Computed values

With HSE06+D3, we obtain for AlInGa₄Te₃S₃ (Cm, No. 8) an energy of mixing from In2Ga4Te3S3 and Al2Ga4Te3S3 in the Cm structure of -13.36 meV/atom.